Calculated properties

| compound | symmetry | functional | shear modulus [GPa] | modulus of elasticity in tension [GPa] |
|---|---|---|---|---|
| Cu2HgGeSe2S2 | C2 | DFT (r2SCAN) | 27 | 71 |
| Pd₄AuB | #12 | DFT (r2SCAN) | 41 | 112 |
| HfSnO₄ | #65 | r2SCAN+U | 104 | 268 |
| La₄GeTe₃ | #221 | r2SCAN+rVV10 | 32 | 82 |
| Nb₄FeSi | #124 | DFT (r2SCAN) | 99 | 252 |
| RuIr₂Te₆ | #12 | DFT (r2SCAN) | 58 | 146 |
| Cu₂FeGeSe₄ | #31 | DFT (r2SCAN) | 27 | 71 |
| ordered Hg₀.₅Cd₀.₅Se | #115 | r2SCAN+rVV10 | 13 | 37 |